First-principles data

crystal	space group	theory	remark	energy relative to the composition-weighted average of SiO2 and CO2 in their P1 forms [meV/atom]
Si3CO8	P1	HSE06 hybrid DFT	doubtful: it includes the strain energy of another functional's geometry	45.36